Calculated properties

Compound & Space group & Functional & Unscreened Drude ħω_p [eV] & Minimum Drude plasma frequency over polarization directions [eV] & Lowest plasmon energy [eV] & Plasmonic FOM (−Re ε/Im ε) at 633 nm & Solar-weighted absorptance of an optically thick sample [%] & Light transmittance τ_v of a 10 nm layer [%] \\
\hline
CaYSi4 & No. 119 & r2SCAN & 4.66 & 3.05 & 15.49 & 0.15 & 41 & 26 \\